Simulation summary

Task: estimate the PBEsol result for triclinic Zr15C10N2O3 (No. 2) (distant pair) (remark: doubtful).
Answer: interaction energy of the pair (negative for attraction) -0.066 eV

Task: estimate the r²SCAN result for the (0 1 0) facet of monoclinic ZnMnF4 (No. 14) (thickness t = 9.6 Å) (remark: not the ground state).
Answer: net moment 0.8 μB per atom

Q: What does r²SCAN give for the (1 1 0) facet of monoclinic BiSrBS4 (No. 12) (thickness t = 11.2 Å) (remark: doubtful: the cell, or its vacuum, may be too small for this result)?
A: The surface energy is 0.4 J/m².

Task: estimate the r²SCAN result for a neutral vacant Se site (site 2 of 3) in a sheet of SnHfSSe3 (supercell of 24 atoms).
Answer: ionization potential 6.1 eV

Task: estimate the r²SCAN result for the (1 0 1) facet of tetragonal Ni4Pt4Co5 (No. 87) (thickness t = 10.2 Å).
Answer: density of states within about 0.2 eV of the Fermi level 0.877 states/eV per atom, spin polarisation near the Fermi level -62.35 % and largest spin moment on one atom 2.226 μB

Q: What does r²SCAN give for Se substituting for S in K2MoO3S (P-1) (1 in 4)?
A: The substitution energy is 0.4 eV.

Q: What does SG4 give for the (1 1 1) facet of cubic In2Sc6O (No. 225) (thickness t = 20.5 Å)?
A: The density of states within about 0.2 eV of the Fermi level is 1.196 states/eV per atom.

Q: What does MS-B86bl give for Ga5P3Sb2 (Imm2) (remark: doubtful: it includes the strain energy of another functional's geometry)?
A: The energy of formation is -0.2 eV per atom.

Q: What does LDA give for tetragonal FeMo2Ta3 (No. 123)?
A: The density of states within about 0.2 eV of the Fermi level is 0.700 states/eV per atom, the spin polarisation near the Fermi level is 14.46 % and the largest spin moment on one atom is 0.859 μB.

Q: What does PBEsol give for monoclinic Sn5Se4 (No. 14)?
A: The bulk modulus is 38 GPa.

Q: What does PBE0 give for monoclinic AgNCO (No. 11)?
A: The calculated widest gap near the Fermi level is 5.221 eV and the calculated gap between filled and empty levels is 5.221 eV.

Q: What does r²SCAN+SOC give for a neutral Ir interstitial in SrIrIn2Ga2 (Pmma) (24-atom cell)?
A: The density of states within about 0.4 eV of the Fermi level is 0.191 states/eV per atom.

Task: estimate the HSE06 result for the (1 1 0) facet of cubic InRh2Fe (No. 225) (thickness t = 6.5 Å).
Answer: calculated band gap 0.0 eV

Q: What does HSE06 give for a vanadium dopant on a Nb site in orthorhombic PdNbSi (No. 62) (with 25% vanadium)?
A: The density of states within about 0.4 eV of the Fermi level is 0.424 states/eV per atom.

Q: What does r²SCAN give for a neutral K vacancy in KTaO3 (Cmmm) (30-atom cell, from the pure elements)?
A: The defect formation energy is 4.5 eV.

Q: What does mBEEF give for an O dopant on a N site (site 6 of 6) in monoclinic GaIn3Sc2N6 (No. 8) (1 out of 24) (remark: doubtful: it includes the strain energy of another functional's geometry)?
A: The substitution energy is -2.2 eV.